SnGe6Se3Te4 (space group R3m), +0.75% biaxial strain in the (0001) plane; r2SCAN+rVV10; hole effective mass (harmonic mean over directions) 1.360 m_e; strain energy per atom 0.831 meV/atom; mean in-plane stress (negative in compression) 0.712 GPa